At the HSE06 level, SrAg2SiS4 in #23 shows a computed band gap of 1.71 eV. In the lab, SrAg2SiS4 (tetragonal, I-42m) shows a band gap of 2.08 eV.
According to r²SCAN+U, Na2Co3Al2O8F in P3m1 (no spin) has a computed band gap of 2.50 eV.